DFT results

A tantalum substitutional on hafnium adjacent to a magnesium substitutional on hafnium in monoclinic HfO2 (P21/c) (spin-1/2 center with charge 0 and roughly C1 symmetry) was studied in HSE06 hybrid DFT (remark: this charge is never the stable one), where its summed spin population Σρ(Hf) equals -0.03 electrons, its summed spin population Σρ(Mg) equals 0.00 electrons, its summed spin population Σρ(O) equals 1.03 electrons and its summed spin population Σρ(Ta) equals 0.00 electrons. Within r2SCAN on HSE06 geometries, Y on Zr's site in HfZrO4 (Pc) (polar orthorhombic phase, Hf and Zr in alternate (001) planes, charge 0, spin 1/2, about C1 symmetry) (remark: a lower, rearranged state exists) is found to have a summed spin population Σρ(Hf) of -0.03 electrons, a summed spin population Σρ(O) of 1.04 electrons, a summed spin population Σρ(Y) of 0.00 electrons and a summed spin population Σρ(Zr) of -0.01 electrons.